Computed values

Task: estimate the PBEsol result for Li_Nb in A15 Nb3Rh (1 out of 24).
Answer: average DOS within approximately ±0.4 eV of the Fermi level 0.862 states/eV per atom

Task: estimate the HISS result for V_Ga^{0} (site 1 of 3) in Ga3AlP2As2 [Pm, monoclinic] (32-site supercell) (remark: doubtful: the moment doesn't fit the electron count, so bands are partly filled on this k-mesh).
Answer: calculated largest eigenvalue gap in the neighborhood of the Fermi level 1.220 eV, calculated ε(lowest unoccupied) − ε(highest occupied) 0.000 eV, net spin magnetic moment per cell 1.5 μ_B and maximum spin magnetic moment on a single atom 0.401 μ_B

Task: estimate the r2SCAN+SOC result for Br_Te (4-fold site) in ZrTiTe3 [P-1, triclinic] (1 out of 18) (remark: doubtful: it includes the strain energy of another functional's geometry).
Answer: ΔE_sub 0.00 eV

Q: What does PBEsol give for NaSrRu2O6 [Pmc21, orthorhombic]?
A: The average DOS within approximately ±0.4 eV of the Fermi level is 0.649 states/eV per atom and the maximum spin magnetic moment on a single atom is 0.728 μ_B.

Q: What does PBEsol give for Ge2SeTe [R3m, rhombohedral]?
A: The directionally averaged hole effective mass (harmonic mean) is 0.093 mₑ.

Task: estimate the r2SCAN result for the (11-20) facet of RuIr [P-6m2, hexagonal] (6.8 Å thin film).
Answer: average DOS within approximately ±0.2 eV of the Fermi level 1.384 states/eV per atom

Q: What does r2SCAN+SOC give for the (100) surface of Pd2CuIn [I4/mmm] (6.1 Å film)?
A: The vacuum work function is 4.41 eV.

Task: estimate the PBEsol+DMFT result for tetragonal VIr.
Answer: largest screened d-shell local moment in the paramagnetic phase 0.297 μ_B and max. instantaneous d moment 1.865 μ_B

Task: estimate the r2SCAN result for the (100) facet of BaMg2AgGa [I4mm, tetragonal] (4.7 Å thin film) (remark: doubtful).
Answer: average DOS within approximately ±0.2 eV of the Fermi level 0.624 states/eV per atom

Q: What does r2SCAN give for Y3RhIn3Ge2 [P-62m, hexagonal]?
A: The volume per atom is 21.9 Å^3/atom.

Task: estimate the LDA result for Li8TeS3 [Pm-3m, cubic] (remark: doubtful: it includes the strain energy of another functional's geometry).
Answer: mixing enthalpy with respect to Fm-3m Li2S and Fm-3m Li2Te 36.51 meV/atom

Q: What does r2SCAN give for Ag_Sr (8-fold site) in Sr2B2S5 [P1, triclinic] (1 out of 8)?
A: The net spin magnetic moment per cell is 1 μ_B and the maximum spin magnetic moment on a single atom is 0.217 μ_B.